Simulation summary

transition-state theory on rev-vdW-DF2//r²SCAN+rVV10 run on bare TiN(100), H2 adsorbed on a full inhibitor layer of trichloro(propyl)silane (bound by Si(nPr)Cl3 → SiC3H7Cl2* + Cl*; 1.7 per nm²), 1.78 nm² cell (remark: r2SCAN+rVV10 missed its lab check on layers' densities and losses) finished: decadic logarithm of the molecular desorption rate constant in s⁻¹ at 150 °C = 12.7
transition-state theory on optB88-vdW//r²SCAN+rVV10 run on β-Si3N4(0001) with 6.0 OH and 6.0 NH per nm², carrying the product of O-H* + Ru(cymene)(chd) → O-Ru(cymene)(chd·H)*, H2 adsorbed, 1.50 nm² cell (remark: not checked against measurements; the slab has a lower form) finished: decadic logarithm of the molecular desorption rate constant in s⁻¹ at 150 °C = 12.8, decadic logarithm of the molecular desorption rate constant in s⁻¹ at 250 °C = 12.9, decadic logarithm of the molecular desorption rate constant in s⁻¹ at 350 °C = 12.9, decadic logarithm of the molecular desorption rate constant in s⁻¹ at 450 °C = 12.9
transition-state theory on rev-vdW-DF2//r²SCAN+rVV10 run on W (110), bare, (cyclopentadienyl)tris(dimethylamido)hafnium adsorbed on a full inhibitor layer of butyltrihydroxysilane (bound by Si(nBu)(OH)3 → SiC4H11O3* + ½ H2; 5.4 per nm²), less one molecule per cell,, 1.48 nm² cell (remark: not checked against measurements; the reference layer relaxed to a lower form; with estimated vibrations) finished: decadic logarithm of the molecular desorption rate constant in s⁻¹ at 150 °C = 12.5
transition-state theory on optB88-vdW//r²SCAN+rVV10 run on Cu (111), bare, tricarbonyl(trimethylenemethane)ruthenium adsorbed on a full inhibitor layer of octylphosphonic acid (bound by OctPO3H2 → PC8H18O3* + ½ H2; 5.4 per nm²), less one molecule per cell,, 1.48 nm² cell (remark: not checked against measurements; the reference layer relaxed to a lower form; with estimated vibrations) finished: decadic logarithm of the molecular desorption rate constant in s⁻¹ at 150 °C = 12.7
transition-state theory on HSE06-D3(BJ)//r²SCAN+rVV10 run on non-crystalline SiO2 with 4.1 surface OH groups per square nanometer, MoO2Cl2 adsorbed on a full inhibitor layer of phenol (bound by phenol + OH* → C6H5O* + H2O; 4.1 per nm²), 1.45 nm² cell (remark: not checked against measurements; one patch of a glass that a learned potential made; the slab has a lower form; with estimated vibrations) finished: decadic logarithm of the molecular desorption rate constant in s⁻¹ at 250 °C = 11.9, decadic logarithm of the molecular desorption rate constant in s⁻¹ at 400 °C = 12.9
transition-state theory on r²SCAN+rVV10 run on amorphous HfO2 with 6.7 OH per nm², HfCl4 adsorbed on a full inhibitor layer of benzoic acid (bound by PhCOOH + OH* → C7H5O2* + H2O; 5.0 per nm²), 1.19 nm² cell (remark: not checked against measurements; one patch of a glass that a learned potential made; with estimated vibrations) finished: decadic logarithm of the molecular desorption rate constant in s⁻¹ at 150 °C = 12.6
transition-state theory on ωB97M-V//r²SCAN+rVV10 run on amorphous MoO3 with an OH density of 4.1 nm⁻², as a model of native Mo oxide, H2O adsorbed on a full inhibitor layer of ethanol (bound by EtOH + OH* → C2H5O* + H2O; 3.4 per nm²), 1.46 nm² cell (remark: r2SCAN+rVV10 missed its lab check on layers' densities and losses; one patch of a glass that a learned potential made) finished: decadic logarithm of the molecular desorption rate constant in s⁻¹ at 150 °C = 12.9
transition-state theory on HSE06-D3(BJ)//r²SCAN+rVV10 run on 2×1 reconstruction of the Si0.5Ge0.5 (100) surface terminated with one chlorine per dimerized atom, SiH3Cl adsorbed, 1.22 nm² cell (remark: not checked against measurements; one random arrangement of the alloy) finished: decadic logarithm of the molecular desorption rate constant in s⁻¹ at 150 °C = 12.9